According to r²SCAN+rVV10, a bilayer of PtSSe (Se-Pt-S from the bottom) on ZrS2 with its upper layer shifted 5/6 of the cell's long diagonal from AbC CaB stacking (sites lettered from the bottom, anions in capitals, strained to a common lattice, AbC AbC is at 1/3) (remark: not checked against measurements) has an E_rel (reference: AbC AbC stacking) of 55.20 meV per unit cell, a spacing of the atomic planes bounding the van der Waals gap of 3.435 Å and a change in electrostatic potential from the bottom vacuum to the top vacuum of -612.5 mV.